First-principles data

BaPb2Sn3O9 (P4/mmm), +4.5% uniaxial strain along [110]
functional: SevenNet-l3i5 (machine-learned potential)
cell volume per atom: 14.6 Å³ per atom